bare Cu(111) versus amorphous Si2N2O with 1.7 NH2, 3.4 OH and 3.4 NH per nm², initial uptake of methoxo(methyl)bis(methylcyclopentadienyl)hafnium with no inhibitor, under 10 Pa of precursor by transition-state theory on r2SCAN+rVV10 (no better than guessing on published processes) (remark: this method missed its lab check on sticking probabilities; first steps on ideal surfaces, not a film's selectivity; one patch of a glass that a learned potential made; the limits are for a further step that takes 1 s or no time; the slab has a lower form; this approach missed its lab check on selectivity; uptake on Cu(111) may be too high) -> lower limit of log10 r_uptake(Cu(111)) − log10 r_uptake(Si2N2O) at 150 °C -3.2, lower limit of log10 r_uptake(Cu(111)) − log10 r_uptake(Si2N2O) at 250 °C -2.8, lower limit of log10 r_uptake(Cu(111)) − log10 r_uptake(Si2N2O) at 350 °C -2.2, upper limit of log10(R_Cu(111)/R_Si2N2O) for uptake at 150 °C 2.0, upper limit of log10(R_Cu(111)/R_Si2N2O) for uptake at 250 °C 2.2, upper limit of log10(R_Cu(111)/R_Si2N2O) for uptake at 350 °C 2.0